DFT results

A hafnium-for-molybdenum substitution in Ti₂MoPd (P4/mmm, tetragonal) (1 in every 8 substituted) was studied in DFT (r2SCAN), where its density of states within about 0.4 eV of the Fermi energy equals 0.720 states/eV per atom.

Neutral antisite gallium on the magnesium sublattice in MgGa₅ (R32, rhombohedral) (24-atom simulation cell) was studied in OFR2, where its density of states within about 0.4 eV of the Fermi energy equals 0.369 states/eV per atom.

Within DFT (r2SCAN), a neutral Se-on-S antisite in NbMoSSe3 (Pmm2) (24-atom cell) is found to have a density of states within about 0.4 eV of the Fermi energy of 0.451 states/eV per atom.

Within DFT (r2SCAN), La₂Cu₄AsP₂ (C222₁, orthorhombic) is found to have a density of states within about 0.4 eV of the Fermi energy of 0.430 states/eV per atom and an excess enthalpy over a mechanical mixture of I4̄m2 La₂Cu₄P₃ and I4̄m2 La₂Cu₄As₃ of -8.115 meV per atom.

Within r²SCAN+rVV10, neutral antisite titanium on the iridium sublattice in ScTiIrNi (F4̄3m, cubic) (32-atom simulation cell) is found to have a density of states within about 0.4 eV of the Fermi energy of 0.784 states/eV per atom, a spin polarization near the Fermi level of 3.76 %, a net magnetic moment of the simulation cell (spin only) of 6.094 Bohr magnetons and a largest local magnetic moment (spin contribution) of 1.533 Bohr magnetons.

La₃Au₈Al₃ (P1̄, triclinic) was studied in DFT (PBEsol), where its density of states within about 0.4 eV of the Fermi energy equals 0.512 states/eV per atom.

Within DFT (PBEsol), neutral antisite ytterbium on the mercury sublattice in YbHg (Pm3̄m, cubic) (32-atom simulation cell) (remark: doubtful: the average over energy may be far from the value at the Fermi level itself, and can even change the other way) is found to have a density of states within about 0.4 eV of the Fermi energy of 5.112 states/eV per atom.

A calcium-for-strontium substitution in Sr₂Ir₃CuGa₄ (P4̄m2, tetragonal) (x_Ca = 25%) was studied in optB88-vdW, where its density of states within about 0.4 eV of the Fermi energy equals 0.464 states/eV per atom.

A neutral lanthanum-site vacancy (site 1 of 2) in La₂Pd₂PAsO₂ (P4mm, tetragonal) (32-atom simulation cell) was studied in M06-SX, where its density of states within about 0.4 eV of the Fermi energy equals 0.210 states/eV per atom.

Neutral antisite silver on the indium sublattice in YScAgIn (F4̄3m, cubic) (32-atom simulation cell) was studied in DFT (r2SCAN), where its density of states within about 0.4 eV of the Fermi energy equals 0.757 states/eV per atom.

TaVW₄Mo₂ (P4̄m2, tetragonal) was studied in AM05, where its density of states within about 0.4 eV of the Fermi energy equals 0.460 states/eV per atom.

fcc Ir (Fm-3m) was studied in WC, where its density of states within about 0.4 eV of the Fermi energy equals 0.934 states/eV per atom.

An aluminum-for-indium substitution in Ti₄AuInC₂ (P6̄m2, hexagonal) (1 in every 4 substituted) was studied in DFT (PBEsol), where its density of states within about 0.4 eV of the Fermi energy equals 0.586 states/eV per atom.

A neutral nitrogen-site vacancy (site 6 of 6) in Zr₂Ti₃NbN₆ (Pmm2, orthorhombic) (48-atom simulation cell) was studied in DFT (PBEsol), where its density of states within about 0.4 eV of the Fermi energy equals 0.411 states/eV per atom.

A niobium-for-molybdenum substitution in Mo₂RhCo (P4/mmm, tetragonal) (1 in every 16 substituted) was studied in HISS (remark: doubtful: the cell isn't fully relaxed), where its density of states within about 0.4 eV of the Fermi energy equals 0.418 states/eV per atom.

Hf₃Rh₄Pt (P4/mmm, tetragonal) was studied in DFT (PBEsol), where its density of states within about 0.4 eV of the Fermi energy equals 0.427 states/eV per atom.

Within SG4, Mg substituting for Ag in ScAgZn2 (F-43m) (1 in 8) is found to have a density of states within about 0.4 eV of the Fermi energy of 0.397 states/eV per atom.

V substituting for Nb in NbIr (P4/mmm) (1 in 16) was studied in hybrid DFT (HSE06), where its density of states within about 0.4 eV of the Fermi energy equals 0.636 states/eV per atom.

A silicon-for-gallium substitution in Cr₆GaAs (Pm3̄, cubic) (1 in every 4 substituted) was studied in DFT (r2SCAN), where its density of states within about 0.4 eV of the Fermi energy equals 0.728 states/eV per atom.

A tellurium-for-chlorine substitution in Cs₂NbClI₅ (I4mm, tetragonal) (1 in every 4 substituted) was studied in r²SCAN+SOC, where its density of states within about 0.4 eV of the Fermi energy equals 0.645 states/eV per atom.

Within DFT (PBEsol), W substituting for Mo in MoFeIr6 (P4/mmm) (1 in 4) (remark: not the ground state) is found to have a density of states within about 0.4 eV of the Fermi energy of 0.859 states/eV per atom, a spin polarization near the Fermi level of 0.82 %, a net magnetic moment of the simulation cell (spin only) of 13.47 Bohr magnetons and a largest local magnetic moment (spin contribution) of 2.812 Bohr magnetons.

Within WC, MgNi₂Te₃ (P6₃22, hexagonal) is found to have a density of states within about 0.4 eV of the Fermi energy of 0.617 states/eV per atom, a Voigt–Reuss–Hill shear modulus of 27.18 GPa, a Young's modulus (Voigt–Reuss–Hill average) of 73.55 GPa, a highest Γ-point phonon frequency of the simulation cell of 292.0 cm^-1, an isotropic Poisson ratio (VRH) of 0.353 and an aggregate compressional wave velocity V_P of 4.117 km s⁻¹.

A nitrogen-for-carbon substitution in TiTa₂C₂ (C2/c, monoclinic) (1 in every 12 substituted) was studied in r²SCAN+D3(BJ)-ATM, where its density of states within about 0.4 eV of the Fermi energy equals 0.471 states/eV per atom.

Within DFT (PBEsol), HfFe₅B₂ (Immm, orthorhombic) is found to have a density of states within about 0.4 eV of the Fermi energy of 0.699 states/eV per atom, a spin polarization near the Fermi level of -22.53 % and a largest local magnetic moment (spin contribution) of 1.863 Bohr magnetons.

Within HSE03, CaAu₃Sn₃ (P2₁/m, monoclinic) is found to have a density of states within about 0.4 eV of the Fermi energy of 0.356 states/eV per atom.

A tungsten-for-vanadium substitution in VCrB₂ (Amm2, orthorhombic) (1 in every 7 substituted) was studied in HSE12s, where its density of states within about 0.4 eV of the Fermi energy equals 0.327 states/eV per atom.

An iron-for-gold substitution in NiAs-type AuSn (1 in every 16 substituted) was studied in DFT (r2SCAN), where its density of states within about 0.4 eV of the Fermi energy equals 0.336 states/eV per atom, its spin polarization near the Fermi level equals -11.09 %, its net magnetic moment of the simulation cell (spin only) equals 2.571 Bohr magnetons and its largest local magnetic moment (spin contribution) equals 2.842 Bohr magnetons.

CaNiRuGe2 (I-4m2) was studied in HSE12s, where its density of states within about 0.4 eV of the Fermi energy equals 0.260 states/eV per atom.

Within optPBE-vdW, a cobalt-for-nickel substitution in V₆IrNi (Pm3̄, cubic) (1 in every 4 substituted) is found to have a density of states within about 0.4 eV of the Fermi energy of 1.032 states/eV per atom.

ordered Ta₀.₃₇₅Nb₀.₆₂₅ (Im3̄m, cubic) was studied in DFT (LDA), where its density of states within about 0.4 eV of the Fermi energy equals 1.426 states/eV per atom.

Within DFT (PBEsol), neutral antisite platinum on the scandium sublattice in ScPtZn (Cmcm, orthorhombic) (36-atom simulation cell) is found to have a density of states within about 0.4 eV of the Fermi energy of 0.500 states/eV per atom.

Within MS-PBEl, a neutral nickel-site vacancy in Ni₂B (Fm3̄m, cubic) (24-atom simulation cell) is found to have a density of states within about 0.4 eV of the Fermi energy of 0.369 states/eV per atom.